Computed values

compound & symmetry & system & method & cell parameter a [Å] & unit cell dimension b [Å] & lattice constant c [Å] & calculated density [g/cc] & mean NN distance [Å] & minimum distance from Ni to its nearest neighbors [Å] \\
\hline
Fe$_4$Co$_3$Ni & Cmmm & uniaxial [010] strain of +0.75% & DFT-PBE & 5.652 & 11.35 & 2.868 & 8.281 & 2.458 & 2.476 \\